## cubic ruthenium aluminide (Pm-3m, no. 221), kink in the step along [1-11] on the (110) surface, unreconstructed, from the vicinal (10 7 -2) surface with kinks 12.0 Å apart and terraces 8.9 Å wide, the sort of kink that has 0.5 more Al atoms than the crystal and its terraces would have
PBEsol results
remark: may include a rearrangement that the flat terrace's cell can't make
E_kink(unrelaxed) − E_kink(relaxed): -30 meV